Calculated properties

* the reaction SiH3N(CH3)2* → SiH2N(CH3)2* + H* on Si-terminated hexagonal MoSi2(10-11): harmonic transition-state theory on rev-vdW-DF2 (remark: this method missed its lab check on barriers; the surface itself rearranges) log10 of the backward rate constant in s⁻¹ (300 °C, per site at unit coverages) -3.3
* the reaction CH4* → CH3* + H* on Al-terminated θ-CuAl2(001) precovered with 8.2 CH3 per nm², 1.46 nm² cell: harmonic transition-state theory on r2SCAN+rVV10//rev-vdW-DF2 (remark: the same calculation in rev-vdW-DF2 missed its lab check on clean surfaces' barriers; the surface itself rearranges; the layer rearranges into a higher form than its reference, and a lower one may exist) log10 of the backward rate constant in s⁻¹ (300 °C, per site at unit coverages) 2.7
* dissociation of adsorbed Si$_{2}$H$_{6}$ into adsorbed SiH$_{3}$SiH$_{2}$ and H on F-precovered Mo(110) (7.1 F atoms per nm²), cell cross-section 1.12 nm^2: harmonic transition-state theory on rev-vdW-DF2 (remark: this method missed its lab check on clean surfaces' barriers; the layer rearranges into a higher form than its reference, and a lower one may exist; an adsorbate has partly split; the barrier may be far too high, as the path may not begin at the reactant's lowest pose) log10 of the backward rate constant in s⁻¹ (300 °C, per site at unit coverages) 0.5
* the reaction MoO(NH3)Cl* → MoOCl* + NH3* on Mo/N-terminated β-Mo2N(001): harmonic transition-state theory on rev-vdW-DF2 (remark: this method missed its lab check on barriers; the program warned about an electronic state) log10 of the backward rate constant in s⁻¹ (300 °C, per site at unit coverages) 6.2